Calculated properties

* single Al impurity atom in low-density glassy SiO<sub>2</sub>, charge +2, Fermi level at mid-gap, mean over cells' lowest sites: DFT (r2SCAN) (remark: not checked against measurements; the glass is a bond-switching model; charge or spin leaves the guest in some cells) solution energy (against bulk Al) 2.92 eV, solution energy (against a free Al atom) -0.67 eV
* SiH2OH adsorbed on Si-terminated Mo5Si3(110): r²SCAN+rVV10//rev-vdW-DF2 (remark: the same calculation in rev-vdW-DF2 missed its lab check) formation energy (against H2O(g), SiH4(g) and H2(g)) -2.27 eV
* bare RuAl(110), surface Ru atom (bonded to 6 Al and 4 Ru, and to Sn of the adsorbate; level with the adsorbate-free surface's top heavy atom) beside reacted Sn(NMe2)4 (split into C6H18N3Sn (on Al and Ru) and C2H6N (on Al and Ru)), coverage 1.00 per nm²: RPBE ΔSCF on r²SCAN+rVV10 geometries (remark: its lab check passed, but had no case like this; its calibration, in a metal, may not carry over; other products may be lower) core-level Ru 3d5/2 binding energy (from the Fermi level, calibrated to one measured line) 278.82 eV
* electron-induced dipolar dissociation of gaseous TaH<sub>2</sub> into H⁻ and TaH⁺: CCSD(T)//ωB97X-D3(BJ) (remark: not checked against measurements; a ground state's spin is unsure) thermochemical threshold energy at 0 K 9.29 eV
* hydroxylated monoclinic ZrO<sub>2</sub>(-111) with 4.5 bridging OH nm⁻², reaction O-H* + MoCp2H2 → O-MoH(C5H5)2* + H2 (MoCp2H2 = bis(cyclopentadienyl)dihydridomolybdenum), 1.33 nm² cell: r²SCAN+rVV10 (remark: this method missed its lab check on barriers) transition-state energy (relative to the separated reactants) 1.01 eV
* adsorbate-free Mo(110) against non-crystalline Si<sub>3</sub>N<sub>4</sub> with 4.3 NH<sub>2</sub> and 4.3 NH per square nanometre, initial uptake of tricarbonyl(cycloheptatriene)molybdenum after the inhibitor 3-hexyne (100 Pa; a full layer wherever it stays), precursor at 10 Pa: transition-state theory on rev-vdW-DF2//r²SCAN+rVV10 (no better than guessing on published processes) (remark: this method missed its lab check on sticking probabilities; first steps on ideal surfaces, not a film's selectivity; one patch of a glass that a learned potential made; the slab has a lower form; this approach missed its lab check on selectivity; uptake on Mo(110) is rough) log10 of the uptake rate on Mo(110) over that on Si3N4 (150 °C) -14.4, log10 of the uptake rate on Mo(110) over that on Si3N4 (250 °C) -12.2, log10 of the uptake rate on Mo(110) over that on Si3N4 (350 °C) -10.6
* Au (space group Fm-3m), Sc on Au's site: DFT-PBEsol (remark: this method missed its lab check) isotropic principal value of the elastic dipole (positive if it expands the crystal) 1.9 eV
* CH<sub>3</sub>CH<sub>2</sub>CH<sub>3</sub>* → CH<sub>3</sub>CH<sub>2</sub>CH<sub>2</sub>* + H* step on ruthenium/silicon-terminated CsCl-type RuSi(110): rev-vdW-DF2 (remark: not checked against measurements) reaction energy (each species adsorbed separately) 0.55 eV